Computed values

With PBE, we obtain for Cd3HgS4 (P3m1) a theoretical electronic band gap of 0.57 eV.

With HSEsol, we obtain for Ba$_{2}$TiSnO$_{6}$ (P4/mmm, #123) a theoretical electronic band gap of 3.20 eV.

Calculations on KLaFeTaO6 (F-43m) with r2SCAN yield a theoretical electronic band gap of 0.95 eV.

Calculations on tetragonal CsAuCl$_{3}$ perovskite (I4/mmm, #139) with PBE0@PBE yield a theoretical electronic band gap of 1.96 eV.